Relaxed structures from a DFT study of interstitial O near the interface of orthorhombic Hf0.5Zr0.5O2(100) on amorphous SiO2

They can include metastable forms and reference structures, such as a clean host or a free molecule. Learned potentials proposed many of the starting structures, and made any amorphous part.

A periodic cell (Hf25O175Si37Zr25, charge -1, net moment 1 μB), relaxed in r2SCAN:
262
Lattice="11.3069 0 0 0.0483 11.343 0 0 0 25.8547" pbc="T T T"
O 9.65 7.977 0.039
O 11.192 10.241 0.02
O 6.742 1.045 0.145
O 2.845 6.003 0.144
O 4.919 7.651 0.212
O 9.305 1.884 0.277
O 0.319 6.778 0.292
O 7.243 8.808 0.251
O 2.442 10.923 0.355
O 4.851 4.108 0.468
Zr 2.411 1.835 0.926
Hf 1.049 4.967 0.919
Zr 9.06 4.134 0.985
Hf 3.539 9.316 1.094
Zr 11.283 8.585 1.204
Zr 4.621 5.874 1.285
Zr 6.853 10.671 1.269
Hf 10.471 0.596 1.413
Hf 5.913 2.75 1.366
Hf 8.192 7.365 1.451
O 4.247 1.552 1.718
O 8.818 10.737 1.72
O 10.885 3.704 1.818
O 6.551 6.155 1.911
O 1.861 8.392 1.859
O 0.939 1.084 2.429
O 7.661 3.304 2.409
O 2 3.426 2.374
O 5.303 10.098 2.38
O 8.854 5.607 2.615
O 9.896 7.915 2.572
O 6.487 0.997 2.721
O 3.231 5.582 2.67
O 4.163 7.923 2.668
O 11.053 10.23 2.683
O 0.698 6.113 2.923
O 7.475 8.743 2.932
O 3.007 10.628 2.973
O 9.798 1.605 3.083
O 5.255 3.882 3.122
Zr 4.585 0.487 3.574
Zr 0.228 2.845 3.614
Zr 2.433 7.316 3.636
Zr 9.29 9.694 3.732
Zr 6.937 5.082 3.801
Hf 3.342 3.988 3.948
Hf 7.975 1.788 3.994
Hf 10.295 6.273 4.018
Hf 5.656 8.66 3.968
Hf 1.287 10.902 3.978
O 3.208 1.789 4.236
O 10.299 4.236 4.497
O 5.892 6.708 4.463
O 1.251 8.795 4.472
O 8.1 11.094 4.522
O 0.511 1.281 5.035
O 7.47 3.477 5.009
O 5.062 10.384 5.05
O 1.548 3.601 5.14
O 2.889 5.77 5.132
O 9.595 8.079 5.054
O 6.162 1.313 5.301
O 8.45 5.827 5.276
O 3.93 8.153 5.267
O 10.731 10.379 5.266
O 5.548 4.714 5.747
O 0.259 6.518 5.683
O 7.003 8.874 5.681
O 2.437 11.053 5.742
O 9.219 1.975 5.758
O 3.977 3.432 5.858
Zr 2.373 1.849 6.229
Zr 9.118 4.053 6.308
Zr 4.606 6.489 6.321
Zr 0.117 8.628 6.256
Zr 6.876 10.926 6.302
Hf 10.43 0.636 6.611
Hf 1.431 5.129 6.646
Hf 8.151 7.466 6.607
Hf 5.769 2.831 6.672
Hf 3.666 9.74 6.654
O 1.953 8.54 7.125
O 4.142 1.452 7.22
O 10.986 3.987 7.159
O 6.455 6.444 7.229
O 8.714 10.853 7.178
O 0.892 1.158 7.607
O 9.934 7.968 7.645
O 7.626 3.459 7.732
O 3.202 5.691 7.708
O 5.461 10.228 7.698
O 11.082 10.23 7.828
O 2.032 3.416 7.938
O 8.803 5.705 7.857
O 4.292 8.024 7.897
O 6.558 1.173 7.993
O 0.783 6.262 8.339
O 9.794 1.776 8.431
O 5.23 3.913 8.447
O 7.57 8.619 8.367
O 3.091 10.72 8.463
Zr 0.209 2.906 8.941
Zr 6.965 5.233 8.899
Zr 2.519 7.456 8.896
Zr 9.255 9.771 8.89
Zr 4.775 0.625 9.013
Hf 10.238 6.442 9.177
Hf 1.235 10.853 9.155
Hf 7.953 1.959 9.347
Hf 5.743 8.709 9.303
Hf 3.434 4.065 9.367
O 5.702 6.61 9.719
O 1.21 8.779 9.659
O 10.325 4.375 9.825
O 3.536 1.975 10.003
O 8.319 11.306 9.994
O 0.642 1.237 10.13
O 9.633 8.177 10.247
O 2.74 5.848 10.282
O 5.179 10.443 10.308
O 7.308 3.725 10.433
O 8.423 6.002 10.405
O 10.741 10.407 10.377
O 1.615 3.569 10.641
O 3.906 8.218 10.577
O 6.208 1.466 10.654
O 11.329 6.567 11.029
O 7.053 8.965 10.975
O 4.664 4.307 11.084
O 9.178 2.236 11.161
O 2.271 10.856 11.155
Zr 2.194 1.575 11.529
Zr 9.063 4.306 11.496
Zr 4.479 6.422 11.473
Zr 0.16 8.694 11.459
Hf 10.014 0.444 11.672
Zr 6.775 10.977 11.711
Hf 8.27 7.578 11.844
Hf 1.252 5.292 11.864
Hf 5.926 3.066 12.124
O 6.416 6.399 12.181
O 1.853 8.253 12.315
Hf 3.387 9.527 12.308
O 10.884 4.021 12.527
O 0.281 1.506 12.637
O 8.499 11.142 12.625
O 3.021 5.832 12.864
O 9.915 8.211 12.902
O 3.497 1.021 12.985
O 8.809 5.831 13.013
O 11.001 10.363 12.96
O 5.191 10.409 13.122
O 6.112 1.292 13.169
O 4.645 7.769 13.213
O 1.912 3.303 13.282
O 7.467 3.832 13.254
Si 0.296 2.902 13.424
O 4.558 3.446 13.612
Si 6.14 7.271 13.59
O 7.326 8.317 13.554
Si 4.814 0.528 13.802
O 0.804 5.88 13.796
Si 10.354 9.316 14.028
Si 7.835 5.178 14.159
O 2.731 9.889 14.186
Si 2.283 6.147 14.345
Si 3.177 3.535 14.399
O 6.519 6.055 14.644
O 0.319 8.756 14.843
O 11.059 2.726 14.888
O 9.217 9.631 15.141
O 2.891 4.906 15.202
O 2.544 7.466 15.219
Si 1.895 8.957 15.185
O 4.771 0.689 15.433
O 2.858 2.368 15.489
O 8.715 4.99 15.502
O 0.363 0.306 15.97
Si 11.072 1.783 16.196
Si 4.099 1.846 16.378
O 9.526 7.369 16.46
O 9.514 1.592 16.589
O 5.046 3.174 16.553
Si 9.223 8.961 16.629
Si 9.419 5.782 16.737
O 1.806 9.576 16.707
O 10.815 5.024 17.074
Si 0.558 10.509 17.141
O 0.547 2.634 17.329
O 7.493 3.087 17.316
O 7.795 9.159 17.431
O 10.461 9.698 17.399
Si 8.694 2.174 17.848
Si 6.036 3.595 17.758
O 3.673 1.407 17.886
Si 11.082 3.811 18.131
O 8.636 5.583 18.125
O 6.095 5.17 18.16
O 0.808 0.009 18.495
O 8.072 0.936 18.664
O 9.726 3.095 18.706
Si 7.072 8.923 18.895
Si 7.338 5.82 19.018
O 5.569 2.755 19.057
O 5.454 9.057 19.176
Si 4.257 1.857 19.349
O 7.315 7.392 19.309
O 0.654 4.319 19.359
O 1.259 6.9 19.688
O 7.776 9.969 19.91
Si 8.435 0.072 19.976
O 0.547 9.375 20.043
Si 0.307 10.954 19.962
O 4.722 0.543 20.141
O 10.058 11.249 20.092
O 3.291 2.67 20.384
O 7.467 5.069 20.436
Si 1.141 5.44 20.383
O 3.07 8.725 20.414
Si 1.53 8.238 20.568
Si 4.68 8.788 20.603
O 2.612 5.108 20.927
O 0.988 0.433 21.123
O 5.066 4.384 21.19
O 7.965 0.904 21.251
O 5.183 7.436 21.343
Si 3.558 3.918 21.423
Si 4.688 0.159 21.72
Si 6.566 4.624 21.7
O 0.153 5.536 21.666
O 5.063 9.932 21.69
O 1.029 7.958 22.088
O 7.19 3.258 22.267
O 3.256 0.415 22.355
Si 7.229 1.663 22.438
Si 1.685 0.649 22.55
O 5.744 1.042 22.565
O 6.48 5.771 22.842
Si 0.417 6.639 22.836
Si 5.442 7.021 22.895
O 3.366 3.676 23.016
O 1.382 2.136 23.114
O 4.061 6.677 23.642
O 10.364 6.791 23.686
O 6.148 8.223 23.74
O 1.221 10.913 23.653
O 8.1 1.404 23.778
O 1.591 6.221 23.843
Si 2.485 2.853 24.11
Si 2.798 6.957 24.664
O 3.291 1.732 24.926
O 2.638 8.487 25.146
Si 1.135 11.078 25.246
Si 7.93 1.902 25.285
Si 10.147 6.447 25.28
Si 5.863 8.679 25.251
O 1.838 3.584 25.45
O 10.638 4.801 25.511
O 7.412 3.397 25.632
O 5.201 10.106 25.628
O 0.582 1.209 25.749
O 8.593 5.898 25.827

A periodic cell (Hf25O175Si37Zr25, charge -1, net moment 1 μB), relaxed in r2SCAN:
262
Lattice="11.3069 0 0 0.0483 11.343 0 0 0 25.8547" pbc="T T T"
O 11.19 10.232 0.048
O 2.9 5.99 0.1
O 6.689 1.074 0.2
O 4.997 7.616 0.161
O 7.289 8.864 0.212
O 9.278 1.892 0.284
O 0.375 6.785 0.27
O 4.84 4.072 0.404
O 2.45 10.881 0.399
Zr 2.393 1.838 0.988
Zr 9.094 4.125 0.955
Hf 1.102 4.979 0.975
Hf 3.582 9.224 0.951
Zr 11.276 8.573 1.217
Zr 4.641 5.814 1.278
Zr 6.769 10.687 1.311
Hf 10.426 0.617 1.436
Hf 5.856 2.747 1.412
Hf 8.208 7.395 1.364
O 8.744 10.789 1.748
O 4.189 1.581 1.841
O 10.905 3.663 1.812
O 6.593 6.195 1.838
O 1.883 8.451 1.801
O 7.654 3.31 2.438
O 1.994 3.414 2.449
O 5.193 10.098 2.353
O 0.903 1.082 2.459
O 9.843 7.929 2.549
O 3.109 5.595 2.576
O 8.887 5.606 2.569
O 4.171 7.867 2.575
O 10.97 10.235 2.656
O 6.413 1.024 2.801
O 0.654 6.115 2.874
O 7.422 8.735 2.882
O 5.253 4.117 2.974
O 9.77 1.619 3.123
O 2.931 10.712 3.243
Zr 0.246 2.854 3.623
Zr 7.058 5.123 3.65
Zr 2.411 7.338 3.566
Zr 9.206 9.705 3.726
Zr 4.484 0.505 3.777
Hf 5.633 8.58 3.905
Hf 7.914 1.806 4.029
Hf 3.416 4.158 4.02
Hf 10.304 6.333 4.016
Hf 1.12 10.833 3.983
O 0.957 8.589 4.297
O 3.529 2.183 4.444
O 5.801 6.537 4.449
O 10.309 4.247 4.487
O 8.038 11.116 4.517
O 5.198 10.261 4.973
O 0.598 1.273 5.055
O 7.28 3.558 5.058
O 2.734 5.87 5.109
O 9.558 8.1 5.058
O 1.638 3.639 5.233
O 8.456 5.84 5.203
O 3.894 8.112 5.187
O 10.568 10.429 5.225
O 6.133 1.303 5.41
O 7.006 8.785 5.638
O 4.693 4.32 5.726
O 3.308 0.233 5.797
O 9.188 2.025 5.75
O 0.098 6.484 5.759
O 1.743 10.3 5.894
Zr 0.114 8.672 6.227
Zr 2.32 1.969 6.328
Zr 9.123 4.096 6.285
Zr 4.575 6.39 6.281
Zr 6.84 10.865 6.294
Hf 10.392 0.651 6.617
Hf 8.156 7.442 6.587
Hf 3.562 9.646 6.589
Hf 5.862 2.93 6.694
Hf 1.353 5.204 6.684
O 6.44 6.264 7.102
O 1.929 8.225 7.094
O 10.947 3.969 7.16
O 8.678 10.876 7.184
O 4.116 1.99 7.361
O 0.865 1.172 7.613
O 9.93 7.992 7.647
O 7.647 3.457 7.726
O 3.182 5.654 7.708
O 5.389 10.27 7.667
O 8.804 5.717 7.842
O 11.04 10.253 7.824
O 4.3 8.008 7.852
O 6.512 1.196 8.02
O 1.966 3.459 7.97
O 7.522 8.602 8.318
O 9.776 1.763 8.437
O 0.756 6.195 8.425
O 3.049 10.772 8.397
O 5.294 4.05 8.46
Zr 6.964 5.273 8.914
Zr 2.518 7.421 8.902
Zr 9.229 9.772 8.876
Zr 4.733 0.645 8.96
Zr 0.169 2.925 8.974
Hf 1.209 10.87 9.145
Hf 10.216 6.462 9.187
Hf 3.46 4.041 9.338
Hf 5.703 8.748 9.284
Hf 7.933 1.958 9.359
O 1.208 8.79 9.624
O 5.716 6.661 9.696
O 10.294 4.385 9.835
O 3.535 1.981 10.031
O 8.296 11.309 9.993
O 0.623 1.247 10.133
O 9.613 8.195 10.245
O 2.756 5.819 10.274
O 5.146 10.49 10.292
O 7.309 3.74 10.428
O 8.423 6.021 10.415
O 10.72 10.413 10.364
O 3.901 8.229 10.554
O 6.2 1.486 10.662
O 1.599 3.565 10.66
O 7.032 8.986 10.948
O 11.324 6.583 11.036
O 4.675 4.317 11.072
O 2.247 10.86 11.136
O 9.167 2.24 11.165
Zr 0.162 8.704 11.439
Zr 2.176 1.581 11.537
Zr 9.045 4.316 11.508
Zr 4.476 6.427 11.459
Hf 10 0.446 11.67
Zr 6.76 10.994 11.698
Hf 8.255 7.604 11.839
Hf 1.244 5.293 11.86
Hf 5.918 3.07 12.12
O 6.41 6.41 12.17
O 1.855 8.26 12.291
Hf 3.378 9.546 12.291
O 10.869 4.03 12.537
O 0.262 1.512 12.637
O 8.486 11.139 12.62
O 3.019 5.834 12.851
O 9.913 8.222 12.889
O 11.004 10.369 12.949
O 3.476 1 12.987
O 8.796 5.852 13.013
O 5.187 10.408 13.111
O 6.096 1.295 13.172
O 4.634 7.774 13.196
O 1.892 3.298 13.299
O 7.458 3.845 13.252
Si 0.275 2.904 13.431
O 7.309 8.335 13.542
O 4.538 3.438 13.599
Si 6.128 7.282 13.579
Si 4.802 0.521 13.8
O 0.808 5.882 13.794
Si 10.362 9.319 14.017
Si 7.826 5.193 14.155
O 2.729 9.891 14.172
Si 2.288 6.149 14.336
Si 3.167 3.532 14.401
O 6.511 6.071 14.637
O 0.327 8.754 14.829
O 11.02 2.708 14.888
O 9.231 9.633 15.136
O 2.897 4.91 15.196
O 2.554 7.468 15.207
Si 1.902 8.957 15.175
O 4.757 0.673 15.432
O 2.86 2.371 15.498
O 8.711 4.992 15.494
O 0.373 0.299 15.971
Si 11.068 1.769 16.2
Si 4.1 1.837 16.379
O 9.546 7.365 16.446
O 5.07 3.147 16.548
O 9.524 1.561 16.634
Si 9.245 8.957 16.621
Si 9.433 5.778 16.721
O 1.819 9.573 16.698
O 10.829 5.02 17.056
Si 0.576 10.505 17.145
O 0.561 2.629 17.311
O 7.512 3.072 17.347
O 7.817 9.151 17.42
O 10.481 9.691 17.398
Si 6.046 3.575 17.762
O 3.667 1.408 17.89
Si 8.717 2.171 17.89
Si 11.112 3.813 18.116
O 6.101 5.156 18.144
O 8.649 5.575 18.105
O 0.833 0.004 18.501
O 8.091 0.957 18.737
O 9.762 3.107 18.717
Si 7.103 8.909 18.884
Si 7.349 5.803 18.995
O 5.563 2.745 19.063
O 5.488 9.06 19.164
O 0.718 4.319 19.321
O 7.33 7.374 19.292
Si 4.253 1.843 19.356
O 1.338 6.887 19.674
O 7.819 9.938 19.904
Si 8.471 0.041 20.009
O 0.598 9.358 20.028
Si 0.345 10.936 19.972
O 4.705 0.515 20.132
O 10.095 11.222 20.098
O 3.303 2.646 20.415
O 7.483 5.032 20.4
Si 1.197 5.425 20.364
O 3.12 8.723 20.422
Si 1.583 8.225 20.56
Si 4.729 8.784 20.597
O 2.649 5.081 20.95
O 1.01 0.403 21.154
O 5.097 4.337 21.231
O 8.01 0.813 21.326
O 5.245 7.424 21.314
Si 3.583 3.886 21.462
O 0.179 5.527 21.623
Si 4.697 0.143 21.715
Si 6.613 4.585 21.684
O 5.116 9.924 21.688
O 1.069 7.94 22.075
O 7.264 3.225 22.235
O 3.273 0.365 22.382
O 5.737 1.066 22.535
Si 7.245 1.634 22.45
Si 1.705 0.62 22.586
O 6.561 5.75 22.809
Si 0.46 6.611 22.806
Si 5.514 6.991 22.859
O 3.388 3.642 23.054
O 1.411 2.107 23.153
O 4.132 6.619 23.589
O 10.415 6.755 23.667
O 6.215 8.199 23.7
O 1.238 10.895 23.698
O 8.05 1.379 23.828
O 1.645 6.171 23.791
Si 2.509 2.825 24.159
Si 2.863 6.897 24.595
O 3.297 1.7 24.988
O 2.726 8.441 25.049
Si 5.924 8.669 25.204
Si 7.881 1.909 25.321
Si 10.205 6.433 25.263
Si 1.139 11.072 25.292
O 1.863 3.572 25.496
O 10.683 4.798 25.538
O 5.22 10.084 25.568
O 7.404 3.415 25.658
O 0.579 1.198 25.787
O 8.635 5.897 25.788
O 9.696 7.972 25.849

A periodic cell (Hf25O175Si37Zr25, charge -1, net moment 1 μB), relaxed in r2SCAN:
262
Lattice="11.3069 0 0 0.0483 11.343 0 0 0 25.8547" pbc="T T T"
O 11.189 10.267 0.029
O 6.721 1.082 0.136
O 2.875 6.013 0.165
O 4.949 7.649 0.217
O 7.266 8.849 0.231
O 9.304 1.897 0.276
O 0.35 6.791 0.301
O 4.876 4.127 0.378
O 2.446 10.922 0.372
Zr 2.409 1.848 0.963
Zr 9.114 4.133 0.956
Hf 1.088 4.986 0.965
Hf 3.561 9.299 1.051
Zr 11.289 8.607 1.198
Zr 4.644 5.837 1.304
Zr 6.826 10.707 1.254
Hf 10.453 0.624 1.433
Hf 5.906 2.794 1.351
Hf 8.226 7.408 1.39
O 8.781 10.766 1.718
O 4.248 1.606 1.763
O 10.922 3.685 1.822
O 6.599 6.201 1.836
O 1.867 8.46 1.857
O 0.932 1.091 2.448
O 7.687 3.33 2.418
O 2.028 3.413 2.446
O 5.3 10.096 2.369
O 8.898 5.618 2.573
O 4.16 7.918 2.642
O 9.896 7.936 2.553
O 6.485 1.033 2.721
O 3.2 5.582 2.668
O 10.997 10.242 2.668
O 0.699 6.129 2.902
O 7.47 8.698 2.934
O 5.286 4.048 2.975
O 9.792 1.626 3.104
O 3.005 10.737 3.05
Zr 4.611 0.52 3.608
Zr 0.278 2.857 3.635
Zr 2.428 7.333 3.623
Zr 7.057 5.143 3.652
Zr 9.238 9.713 3.736
Hf 7.951 1.834 4.017
Hf 3.428 4.09 4.049
Hf 10.315 6.326 4.015
Hf 5.65 8.608 3.954
Hf 1.218 10.859 3.953
O 3.49 1.975 4.449
O 5.834 6.574 4.443
O 1.151 8.739 4.426
O 10.353 4.255 4.497
O 8.053 11.125 4.512
O 0.517 1.285 5.035
O 7.332 3.596 5.048
O 9.57 8.107 5.044
O 5.079 10.342 4.999
O 2.745 5.827 5.122
O 8.48 5.858 5.199
O 6.193 1.386 5.311
O 1.713 3.538 5.259
O 3.933 8.116 5.252
O 10.668 10.402 5.261
O 4.771 4.333 5.647
O 9.176 2.024 5.745
O 0.161 6.508 5.724
O 6.979 8.844 5.657
O 2.236 10.894 5.734
Zr 2.348 1.66 6.275
Zr 9.13 4.115 6.286
Zr 4.576 6.382 6.289
Zr 0.085 8.648 6.262
Zr 6.793 10.953 6.289
Hf 10.367 0.646 6.627
Hf 8.13 7.462 6.581
Hf 3.649 9.714 6.65
Hf 5.922 2.979 6.668
Hf 1.354 5.112 6.672
O 4.104 0.587 6.777
O 6.454 6.269 7.082
O 1.924 8.498 7.101
O 10.923 3.956 7.161
O 8.636 10.854 7.165
O 4.01 2.451 7.425
O 0.868 1.114 7.64
O 9.907 7.985 7.634
O 7.667 3.458 7.725
O 3.156 5.635 7.669
O 5.51 10.118 7.725
O 8.817 5.719 7.83
O 11.017 10.235 7.83
O 4.273 7.966 7.864
O 6.449 1.226 7.96
O 1.858 3.492 8.046
O 0.75 6.275 8.341
O 9.753 1.73 8.422
O 5.333 4.126 8.444
O 7.546 8.5 8.368
O 3.031 10.585 8.524
Zr 4.659 0.58 8.882
Zr 6.99 5.295 8.915
Zr 2.496 7.432 8.873
Zr 9.188 9.753 8.884
Zr 0.143 2.894 9.002
Hf 10.226 6.469 9.183
Hf 1.171 10.818 9.185
Hf 3.463 3.98 9.279
Hf 5.705 8.716 9.314
Hf 7.906 1.947 9.356
O 5.713 6.638 9.704
O 1.157 8.743 9.651
O 10.316 4.399 9.833
O 8.232 11.291 9.941
O 3.498 1.903 9.991
O 0.585 1.211 10.165
O 2.741 5.797 10.228
O 9.607 8.182 10.253
O 5.151 10.508 10.266
O 7.315 3.745 10.422
O 8.432 6.016 10.419
O 10.683 10.391 10.378
O 3.884 8.209 10.558
O 6.211 1.506 10.662
O 1.601 3.52 10.693
O 11.32 6.562 11.031
O 7.019 8.981 10.965
O 9.184 2.231 11.118
O 4.641 4.265 11.051
O 2.204 10.823 11.182
Zr 4.453 6.388 11.434
Zr 2.169 1.56 11.546
Zr 9.047 4.31 11.503
Zr 0.142 8.679 11.465
Hf 10.026 0.451 11.68
Zr 6.74 11.01 11.68
Hf 1.244 5.263 11.84
Hf 8.238 7.591 11.847
Hf 5.914 3.066 12.115
O 6.388 6.375 12.164
O 1.834 8.227 12.318
Hf 3.359 9.507 12.31
O 10.861 4.008 12.536
O 8.48 11.155 12.583
O 0.262 1.499 12.673
O 3.006 5.811 12.836
O 9.888 8.212 12.905
O 3.469 1.01 12.997
O 8.785 5.838 13.012
O 10.986 10.358 12.967
O 5.167 10.401 13.102
O 6.085 1.286 13.163
O 7.471 3.821 13.249
O 4.613 7.744 13.188
O 1.896 3.289 13.306
Si 0.281 2.904 13.446
O 4.546 3.439 13.606
Si 6.103 7.243 13.574
O 7.285 8.296 13.551
Si 4.794 0.513 13.798
O 0.796 5.856 13.78
Si 10.339 9.311 14.031
Si 7.819 5.172 14.155
O 2.713 9.876 14.186
Si 2.273 6.134 14.323
Si 3.171 3.525 14.402
O 6.489 6.031 14.631
O 0.302 8.743 14.843
O 11.043 2.727 14.911
O 9.205 9.63 15.145
O 2.896 4.907 15.19
O 2.53 7.451 15.202
Si 1.88 8.94 15.181
O 4.76 0.671 15.431
O 2.861 2.368 15.504
O 8.702 4.994 15.499
O 0.375 0.301 15.982
Si 11.077 1.775 16.212
Si 4.104 1.834 16.381
O 9.533 7.366 16.459
O 9.525 1.571 16.619
O 5.064 3.152 16.552
Si 9.226 8.957 16.632
Si 9.421 5.777 16.73
O 1.801 9.553 16.706
O 10.814 5.014 17.064
Si 0.565 10.499 17.148
O 0.556 2.627 17.342
O 7.508 3.081 17.33
O 7.801 9.152 17.436
O 10.463 9.696 17.404
Si 6.045 3.583 17.76
O 3.681 1.4 17.893
Si 8.705 2.17 17.87
Si 11.091 3.812 18.131
O 8.642 5.581 18.119
O 6.099 5.161 18.155
O 0.882 11.331 18.506
O 8.074 0.94 18.692
O 9.739 3.098 18.719
Si 7.088 8.916 18.901
Si 7.343 5.811 19.011
O 5.574 2.749 19.063
O 5.474 9.066 19.187
O 0.675 4.332 19.346
O 7.316 7.382 19.31
Si 4.264 1.849 19.357
O 1.294 6.906 19.691
O 7.809 9.95 19.915
Si 8.454 0.06 19.987
Si 0.328 10.954 19.977
O 4.726 0.534 20.149
O 0.559 9.375 20.08
O 10.08 11.258 20.09
O 3.303 2.66 20.4
O 7.481 5.054 20.424
Si 1.173 5.441 20.377
O 3.094 8.741 20.415
Si 1.56 8.241 20.578
Si 4.702 8.795 20.613
O 2.639 5.1 20.928
O 1.001 0.444 21.138
O 5.085 4.368 21.206
O 7.982 0.87 21.276
O 5.198 7.436 21.347
Si 3.576 3.908 21.439
Si 4.697 0.159 21.73
Si 6.59 4.612 21.696
O 0.187 5.531 21.661
O 5.084 9.933 21.706
O 1.087 7.944 22.102
O 7.223 3.249 22.258
O 3.267 0.411 22.373
Si 7.243 1.655 22.441
Si 1.697 0.658 22.568
O 5.751 1.053 22.567
O 6.516 5.766 22.831
Si 0.464 6.623 22.836
Si 5.472 7.009 22.893
O 3.385 3.671 23.035
O 1.403 2.144 23.142
O 4.098 6.653 23.648
O 10.409 6.779 23.679
O 6.176 8.212 23.736
O 1.227 10.928 23.673
O 8.107 1.404 23.787
O 1.629 6.196 23.852
Si 2.51 2.855 24.141
Si 2.837 6.938 24.665
O 3.303 1.728 24.961
O 2.677 8.475 25.131
Si 5.881 8.678 25.242
Si 7.926 1.921 25.284
Si 10.195 6.452 25.272
Si 1.138 11.103 25.266
O 1.874 3.592 25.489
O 10.69 4.806 25.524
O 7.438 3.424 25.63
O 5.206 10.106 25.6
O 0.587 1.23 25.775
O 8.644 5.908 25.806
O 9.687 7.997 25.852
